r2SCAN+rVV10 predicts that CdSn3I6Br2 [C2/m, no. 12] has an average atomic basin volume of cadmium from Bader analysis of 18.9 Å³, an average atomic basin volume of tin from Bader analysis of 24.6 Å³, an average atomic basin volume of iodine from Bader analysis of 47.4 Å³ and an average atomic basin volume of bromine from Bader analysis of 39.9 Å³.
DFT-r2SCAN predicts that Sc4HfAl2 [R-3m] has an average atomic basin volume of scandium from Bader analysis of 15.3 Å³, an average atomic basin volume of hafnium from Bader analysis of 23.7 Å³ and an average atomic basin volume of aluminum from Bader analysis of 32.5 Å³.
DFT-r2SCAN predicts that BaBeUN3 [P21/m, no. 11] has an average atomic basin volume of barium from Bader analysis of 25.4 Å³, an average atomic basin volume of beryllium from Bader analysis of 1.7 Å³, an average atomic basin volume of uranium from Bader analysis of 16.8 Å³ and an average atomic basin volume of nitrogen from Bader analysis of 16.8 Å³.
r2SCAN+U predicts that TiV2O4 [Fd-3m, no. 227] has an average atomic basin volume of titanium from Bader analysis of 8.4 Å³, an average atomic basin volume of vanadium from Bader analysis of 9.3 Å³ and an average atomic basin volume of oxygen from Bader analysis of 12.6 Å³.
DFT-r2SCAN gives Cm(IO3)3 [P21/c] an average QTAIM atomic volume of Cm of 16.6 Å³, an average atomic basin volume of iodine from Bader analysis of 17.8 Å³ and an average atomic basin volume of oxygen from Bader analysis of 15.3 Å³.
DFT-r2SCAN gives La2ScMg6 [P6/mmm] an average atomic basin volume of lanthanum from Bader analysis of 32.3 Å³, an average atomic basin volume of scandium from Bader analysis of 23.9 Å³ and an average atomic basin volume of magnesium from Bader analysis of 21.9 Å³.
DFT-r2SCAN gives Ti6FeGe2 [P-62m, no. 189] an average atomic basin volume of titanium from Bader analysis of 12.2 Å³, an average atomic basin volume of iron from Bader analysis of 20.8 Å³ and an average atomic basin volume of germanium from Bader analysis of 23.4 Å³.
r2SCAN+rVV10 predicts that KAcSn2Cl8 [P-1, no. 2] has an average atomic basin volume of potassium from Bader analysis of 21.5 Å³, an average atomic basin volume of actinium from Bader analysis of 25.1 Å³, an average atomic basin volume of tin from Bader analysis of 26.0 Å³ and an average atomic basin volume of chlorine from Bader analysis of 34.4 Å³.
DFT-r2SCAN gives Ag8ZnAl4 [C2/m, no. 12] an average atomic basin volume of silver from Bader analysis of 18.7 Å³, an average atomic basin volume of zinc from Bader analysis of 14.4 Å³ and an average atomic basin volume of aluminum from Bader analysis of 11.8 Å³.
r2SCAN+U gives CoRu2O6 [Cmmm, no. 65] an average atomic basin volume of cobalt from Bader analysis of 8.1 Å³, an average atomic basin volume of ruthenium from Bader analysis of 9.9 Å³ and an average atomic basin volume of oxygen from Bader analysis of 10.9 Å³.
DFT-r2SCAN gives AgFeS2 [I-42d, no. 122] an average atomic basin volume of silver from Bader analysis of 21.0 Å³, an average atomic basin volume of iron from Bader analysis of 11.9 Å³ and an average atomic basin volume of sulfur from Bader analysis of 25.1 Å³.
DFT-r2SCAN gives Ca2NiN2 [C2/m, no. 12] an average atomic basin volume of calcium from Bader analysis of 13.3 Å³, an average atomic basin volume of nickel from Bader analysis of 16.7 Å³ and an average atomic basin volume of nitrogen from Bader analysis of 16.0 Å³.
DFT-r2SCAN predicts that Ce2Co3Si5 [Ibam, no. 72] has an average atomic basin volume of cerium from Bader analysis of 18.1 Å³, an average atomic basin volume of cobalt from Bader analysis of 13.8 Å³ and an average atomic basin volume of silicon from Bader analysis of 14.7 Å³.
DFT-r2SCAN gives RhB [Pnma] an average atomic basin volume of rhodium from Bader analysis of 12.9 Å³ and an average atomic basin volume of boron from Bader analysis of 6.5 Å³.
DFT-r2SCAN gives Y3Ag4Ga4 [Immm, no. 71] an average atomic basin volume of yttrium from Bader analysis of 16.3 Å³, an average atomic basin volume of silver from Bader analysis of 22.4 Å³ and an average atomic basin volume of gallium from Bader analysis of 21.1 Å³.
DFT-r2SCAN gives MnNi2Al5 [I4/mmm, no. 139] an average atomic basin volume of manganese from Bader analysis of 16.6 Å³, an average atomic basin volume of nickel from Bader analysis of 18.7 Å³ and an average atomic basin volume of aluminum from Bader analysis of 10.3 Å³.
DFT-r2SCAN gives BaAg2Ga2 [I4/mmm, no. 139] an average atomic basin volume of barium from Bader analysis of 26.4 Å³, an average atomic basin volume of silver from Bader analysis of 23.7 Å³ and an average atomic basin volume of gallium from Bader analysis of 21.7 Å³.
DFT-r2SCAN gives Ba2ZnPtO6 [Fm-3m, no. 225] an average atomic basin volume of barium from Bader analysis of 21.0 Å³, an average atomic basin volume of zinc from Bader analysis of 8.3 Å³, an average atomic basin volume of platinum from Bader analysis of 10.9 Å³ and an average atomic basin volume of oxygen from Bader analysis of 11.9 Å³.
DFT-r2SCAN gives Th2FeB10 [Pbam, no. 55] an average atomic basin volume of thorium from Bader analysis of 19.2 Å³, an average atomic basin volume of iron from Bader analysis of 10.5 Å³ and an average atomic basin volume of boron from Bader analysis of 8.3 Å³.
r2SCAN+rVV10 gives TlBiSnBr6 [P42nm] an average atomic basin volume of thallium from Bader analysis of 31.9 Å³, an average atomic basin volume of bismuth from Bader analysis of 22.3 Å³, an average atomic basin volume of tin from Bader analysis of 23.5 Å³ and an average atomic basin volume of bromine from Bader analysis of 41.0 Å³.
r2SCAN+rVV10 predicts that C4H6O4Zn [P21/c, no. 14] has an average atomic basin volume of zinc from Bader analysis of 10.6 Å³, an average atomic basin volume of hydrogen from Bader analysis of 6.6 Å³, an average atomic basin volume of carbon from Bader analysis of 7.9 Å³ and an average atomic basin volume of oxygen from Bader analysis of 16.3 Å³.
DFT-r2SCAN predicts that B8O [P21/m, no. 11] has an average atomic basin volume of boron from Bader analysis of 6.9 Å³ and an average atomic basin volume of oxygen from Bader analysis of 11.2 Å³.
DFT-r2SCAN gives Ti5FeRh6 [Immm] an average atomic basin volume of titanium from Bader analysis of 9.3 Å³, an average atomic basin volume of iron from Bader analysis of 12.7 Å³ and an average atomic basin volume of rhodium from Bader analysis of 19.0 Å³.
r2SCAN+rVV10 gives Na2SiO2(OH)2·5H2O [P21, no. 4] an average atomic basin volume of sodium from Bader analysis of 8.5 Å³, an average atomic basin volume of hydrogen from Bader analysis of 1.7 Å³, an average atomic basin volume of silicon from Bader analysis of 2.8 Å³ and an average atomic basin volume of oxygen from Bader analysis of 17.6 Å³.
DFT-r2SCAN predicts that CaCo12B6 [R-3m] has an average atomic basin volume of calcium from Bader analysis of 12.5 Å³, an average atomic basin volume of cobalt from Bader analysis of 10.5 Å³ and an average atomic basin volume of boron from Bader analysis of 8.0 Å³.
DFT-r2SCAN gives YCu4P3 [P4/nmm] an average atomic basin volume of yttrium from Bader analysis of 14.7 Å³, an average atomic basin volume of copper from Bader analysis of 12.2 Å³ and an average atomic basin volume of phosphorus from Bader analysis of 17.8 Å³.
DFT-r2SCAN predicts that Sc8FeCo2 [C2/m, no. 12] has an average atomic basin volume of scandium from Bader analysis of 13.8 Å³, an average atomic basin volume of iron from Bader analysis of 36.5 Å³ and an average atomic basin volume of cobalt from Bader analysis of 32.2 Å³.
DFT-r2SCAN gives GaHfF5 [C2/c, no. 15] an average atomic basin volume of gallium from Bader analysis of 25.5 Å³, an average atomic basin volume of hafnium from Bader analysis of 9.9 Å³ and an average atomic basin volume of fluorine from Bader analysis of 17.0 Å³.
DFT-r2SCAN gives Pr2Ni2In [P4/mbm, no. 127] an average atomic basin volume of praseodymium from Bader analysis of 21.3 Å³, an average atomic basin volume of nickel from Bader analysis of 19.7 Å³ and an average atomic basin volume of indium from Bader analysis of 28.1 Å³.
DFT-r2SCAN predicts that PtCu14Au [Amm2, no. 38] has an average atomic basin volume of platinum from Bader analysis of 17.1 Å³, an average atomic basin volume of copper from Bader analysis of 11.5 Å³ and an average atomic basin volume of gold from Bader analysis of 16.8 Å³.
DFT-r2SCAN gives CrNi2Pt [I-4m2, no. 119] an average atomic basin volume of chromium from Bader analysis of 9.5 Å³, an average atomic basin volume of nickel from Bader analysis of 11.0 Å³ and an average atomic basin volume of platinum from Bader analysis of 17.7 Å³.
r2SCAN+rVV10 predicts that NaIn2AlCl6 [P-3m1, no. 164] has an average atomic basin volume of sodium from Bader analysis of 9.0 Å³, an average atomic basin volume of indium from Bader analysis of 32.3 Å³, an average atomic basin volume of aluminum from Bader analysis of 4.2 Å³ and an average atomic basin volume of chlorine from Bader analysis of 30.7 Å³.